Compound	Symmetry	Case	Theory	Remark	Surface energy σ [J/m²]	measured
(10-10)-oriented NiAs-type CrTe surface	P6_3/mmc, hexagonal	t_film = 3.6 Å	DFT-PBE	-	0.4	-
(100)-oriented YAl4N5 surface	C2/m, monoclinic	t_film = 8.7 Å	PET-OMat-S (machine-learned potential)	-	2.2	-
α-PbO2-type GeO2	Pbcn	(010) surface, 8.1 Å film	rigid-ion Morse (force field)	doubtful	1.6	-
AuAlO2	R-3m	(11-20) surface, 7.2 Å film	DFT-PBE	doubtful: it includes the strain energy of another functional's geometry	1.4	-
rutile VO2	P42/mnm	(100) surface, 6.9 Å film	DFT-PBE	-	0.5	-
(0001)-oriented β-Sn3N4 surface	-	t_film = 8.6 Å	DFT-PBEsol	-	1.7	-
(110)-oriented SrAg2 surface	Imma, orthorhombic	t_film = 4.1 Å	AM05	doubtful: it includes the strain energy of another functional's geometry	0.9	-
TiMoN	I41md	(110) surface, 7.4 Å film	DFT-PBEsol	-	3.0	-
(001)-oriented NiCu5 surface	P2/m, monoclinic	t_film = 6.2 Å	DFT-PBEsol	doubtful: it includes the strain energy of another functional's geometry	1.7	-
(100)-oriented MoRuAl4 surface	Cmmm, orthorhombic	t_film = 6.8 Å	vdW-DF-cx	doubtful: it includes the strain energy of another functional's geometry	2.0	-
(11-20)-oriented Pb2SSe surface	R-3m, rhombohedral	t_film = 6.5 Å	DFT-PBE	-	0.5	-
(110)-oriented rocksalt CaTe surface	Fm-3m, cubic	t_film = 8.9 Å	PET-OMat-S (machine-learned potential)	-	0.6	-
(010)-oriented WTa2 surface	Fmmm, orthorhombic	t_film = 6.9 Å	PET-OMAD-S (machine-learned potential)	-	2.8	-
AlBN2	Pmc21	(010) surface, 10.1 Å film	DFT-PBEsol	doubtful: it includes the strain energy of another functional's geometry	2.9	-
(110)-oriented HfTiN2 surface	P4/mmm, tetragonal	t_film = 8.8 Å	DFT-PBE	doubtful: it includes the strain energy of another functional's geometry	1.4	-
(111)-oriented fluorite-type NiSi2 surface	-	t_film = 12.4 Å	DFT (LDA)	doubtful: it includes the strain energy of another functional's geometry	1.4	-
(111)-oriented YB6 surface	Pm-3m, cubic	t_film = 7.1 Å	DFT-PBE	-	1.4	-
(0001)-oriented hcp Zn surface	P6_3/mmc, hexagonal	t_film = 12.3 Å	WC	doubtful: it includes the strain energy of another functional's geometry	0.5	surface energy 0.575 J/m² (hcp, single crystal, (0001) face, cleavage)
(110)-oriented bcc Cr surface	-	t_film = 6.0 Å	ADP (force field)	-	2.2	Cr (bcc, Im-3m): mean surface energy 2.32 J/m² (value for 0 K)
YScIn2N4	C2/m	(010) surface, 5.0 Å film	MACE-MPA-0+D3(BJ) (machine-learned potential)	-	2.2	-
WMoN2	Pnnm	(100) surface, 4.9 Å film	DFT-PBEsol	doubtful: it includes the strain energy of another functional's geometry	2.2	-
(100)-oriented ThCr2Si2-type LaIr2Si2 surface	-	t_film = 6.2 Å	DFT-r2SCAN	doubtful: it includes the strain energy of another functional's geometry	1.9	-
(001)-oriented SnHf3O8 surface	Immm, orthorhombic	t_film = 3.4 Å	DFT-PBEsol	-	2.2	-
LaCu2Ge2	I4/mmm	(100) surface, 8.5 Å film	rev-vdW-DF2	doubtful: it includes the strain energy of another functional's geometry	1.5	-
(010)-oriented WMo2 surface	Cmmm, orthorhombic	t_film = 13.2 Å	EAM (force field)	-	2.5	-
(11-20)-oriented InGa4As5 surface	R3m, rhombohedral	t_film = 8.1 Å	PET-OMat-S (machine-learned potential)	-	0.5	-
TaWN2	P-6m2	(11-20) surface, 4.3 Å film	rev-vdW-DF2	doubtful: it includes the strain energy of another functional's geometry	2.9	-
(11-20)-oriented Ga3AlN4 surface	P3m1, trigonal	t_film = 4.7 Å	PET-OMat-S (machine-learned potential)	-	1.9	-
FeNi3B2	Fmm2	(110) surface, 5.4 Å film	DFT (LDA)	not the ground state; doubtful: it includes the strain energy of another functional's geometry	3.0	-
(11-20)-oriented B2NP surface	R3m, rhombohedral	t_film = 5.8 Å	PET-OMat-S (machine-learned potential)	-	0.0	-
(001)-oriented TaW2 surface	Fmmm, orthorhombic	t_film = 20.4 Å	DFT-PBE	-	3.2	-
NaYS2	R-3m	(11-20) surface, 6.0 Å film	BLYP	doubtful: it includes the strain energy of another functional's geometry	0.8	-